LuNi4As2 [P42/mnm], (301) surface, NM calculation by r²SCAN → work function Φ 4.18 eV
HfTi3C2 [P-3m1] by PBEsol+DMFT at 600 K with a fixed double counting, paramagnetic → E_g (DMFT, paramagnetic) 0.0 eV, DMFT mass enhancement 1/Z 1.11, Sommerfeld coefficient γ per formula unit from DMFT 10.6 mJ/(mol K²), largest DMFT instantaneous local moment m_inst along the spin quantisation axis 1.55 Bohr magnetons, largest long-time local moment (z component, paramagnetic DMFT) 0.11 Bohr magnetons
NiPt4 [I4/m], (121) surface by r²SCAN → work function Φ 5.46 eV
CaCoN [P42/mmc], (102) surface by r²SCAN → surface energy γ 1.46 J/m²
cubic double perovskite Ba2FeMoO6 by HSE06 → theoretical bandgap energy 0.00 eV
CaNi2Ge2 [I4/mmm], (001) surface, NM calculation by r²SCAN → surface energy γ 1.19 J/m²
CoRh2Se4 [C2/m] by r²SCAN → magnetic moment 0.00 μB per atom
Zr3RhO [Cmcm] by r²SCAN → V/N 16.8 A^3/atom